{"formula": "Pd2AsSe", "sg": "P21/c, #14", "case": "(0 0 1) surface, film thickness 11.4 Å", "xc": "DFT (r2SCAN)", "work function Φ [eV]": 5.05}
{"formula": "Ag6Au2Sb", "sg": "Immm, #71", "case": "(0 1 0) surface, film thickness 17.4 Å", "xc": "DFT (r2SCAN)", "work function Φ [eV]": 4.05}
{"formula": "ScLa2Ge2", "case": "(100)-oriented film, ~8 Å thick, indexed on the ordered crystal's axes", "xc": "MS0", "work function Φ [eV]": 2.44}
{"formula": "CuAg3", "sg": "P4/nmm, #129", "case": "(1 0 0) surface, film thickness 4.3 Å", "xc": "DFT-LDA", "remark": "doubtful", "work function Φ [eV]": 4.42}
{"formula": "Al6Ga2Co", "sg": "Immm, #71", "case": "(1 0 0) surface, film thickness 8.2 Å", "xc": "hybrid DFT (HSE06)", "work function Φ [eV]": 4.45}
{"formula": "FeCo", "case": "(110)-oriented film, roughly 8 Å in thickness, outermost Fe sites occupied by Pt", "xc": "DFT (r2SCAN)", "work function Φ [eV]": 5.25}
{"formula": "WTa4", "case": "(100)-oriented film, approx. thickness: 7 Å, orientation: {210} (parent cubic basis), substitution: V for outermost Ta", "xc": "HISS", "work function Φ [eV]": 4.13}
{"formula": "Ag5Se", "sg": "P-62m, #189", "case": "(10-10) surface, film thickness 4.4 Å", "xc": "HISS", "work function Φ [eV]": 4.06}
{"formula": "WTe2", "case": "point defect Sb(Te) in a sheet, 1 of 24 replaced", "xc": "DFT (PBEsol)", "remark": "doubtful", "work function Φ [eV]": 4.84}
{"formula": "Al2IrV", "sg": "Fm-3m, #225", "case": "(1 1 0) surface, film thickness 4.3 Å", "xc": "DFT (PBEsol)", "work function Φ [eV]": 4.50}
{"formula": "ZnAgY4", "sg": "P4/mmm, #123", "case": "(1 1 0) surface, film thickness 12.5 Å", "xc": "DFT (r2SCAN)", "work function Φ [eV]": 3.04}
{"formula": "Ir3B2", "sg": "Fdd2, #43", "case": "(0 1 0) surface, film thickness 6.0 Å", "xc": "DFT (r2SCAN)", "work function Φ [eV]": 5.19}
{"formula": "BaSc4Al5", "sg": "P4/mmm", "case": "(110) surface, 9.8 Å film", "xc": "rev-vdW-DF2", "work function Φ [eV]": 3.29}
{"formula": "AuPtCa4", "sg": "P4/mmm, #123", "case": "(1 0 1) surface, film thickness 4.0 Å", "xc": "r²SCAN+D3(BJ)", "work function Φ [eV]": 2.55}
{"formula": "BaAgSn", "sg": "P4/nmm", "case": "(100) surface, 9.7 Å film", "xc": "hybrid DFT (HSE06)", "work function Φ [eV]": 2.97}
{"formula": "RbKPt2O4", "sg": "Amm2", "case": "(010) surface, 9.5 Å film", "xc": "DFT-LDA", "remark": "doubtful", "work function Φ [eV]": 3.63}
{"formula": "WTi4Ge3", "sg": "I4/mcm, #140", "case": "(1 0 1) surface, film thickness 6.8 Å", "xc": "optB88-vdW", "work function Φ [eV]": 4.07}
{"formula": "Ga2AuPd2", "sg": "P4/mbm, #127", "case": "(1 0 0) surface, film thickness 10.7 Å", "xc": "mTASK", "work function Φ [eV]": 4.36}
{"formula": "IrTiSr", "sg": "P4/nmm, #129", "case": "(1 0 0) surface, film thickness 6.4 Å", "xc": "SCAN+rVV10", "work function Φ [eV]": 3.35}
{"formula": "AlCuNiZr", "sg": "P-6m2, #187", "case": "(11-20) surface, film thickness 6.2 Å", "xc": "DFT (r2SCAN)", "work function Φ [eV]": 4.44}
{"formula": "GaTi4C2As", "sg": "P-6m2, #187", "case": "(11-20) surface, film thickness 7.7 Å", "xc": "GAM", "work function Φ [eV]": 3.59}
{"formula": "TiSe2", "sg": "R-3m, #166", "case": "2D sheet, 2L", "xc": "N12", "remark": "doubtful", "work function Φ [eV]": 5.11}
{"formula": "AlAg3", "sg": "P-6m2, #187", "case": "(11-20) surface, film thickness 7.2 Å", "xc": "AM05", "work function Φ [eV]": 4.11}
{"formula": "Mn3N2", "case": "(101)-oriented film, roughly 11 Å in thickness, outermost Mn sites occupied by Fe", "xc": "DFT (PBEsol)", "remark": "doubtful", "work function Φ [eV]": 4.75}